First-principles data

Q: What does PBEsol ΔSCF on r2SCAN+rVV10 geometries give for a Cl atom (bonded to Al; one of 2 alike) of intact adsorbed AlCl3 on Ir(111), with a quarter layer of O in fcc hollows (2×2) (coverage 0.98 per nm²) (remark: its lab check passed, but had no case like this)?
A: The EB(Cl 2p3/2) (EF = 0, calibrated to one experimental line) is 198.30 eV.

Q: What does B2GP-PLYP-D3(BJ)//ωB97X-D3(BJ) give for gaseous MoOCl(NEtMe) (name: chloro(ethylmethylamido)oxomolybdenum) (remark: the singlet is spin-contaminated, so the true gap may differ much; a ground state's spin is unsure)?
A: The singlet–triplet electronic energy gap (ES − ET) is 0.09 eV.